Calculated properties

DFT-PBE run on Mo2PSi (#187) finished: E_form = -0.51 eV per atom